Simulation summary

W2NiAl5 in P4/mmm, neutral aluminum antisite on the tungsten site (Al_W) (next to 8 Al and 4 Ni), supercell of 32 atoms | DFT-PBEsol (remark: doubtful) | net spin magnetization integrated over the cell 0.002 μ_B
Fe2CoPt2MnNi2 in C2/m | DFT-PBE | E_form -0.12 eV atom⁻¹
Ga2AlPAs2 in Imm2, (010) surface, 6.0 Å film | PET-OMat-S (machine-learned potential) | surface energy per unit area 0.61 J/m2
FePd in P63/mmc, neutral Pd-on-Fe antisite, 36-atom cell, Fe-rich | DFT-PBEsol | defect formation energy -0.52 eV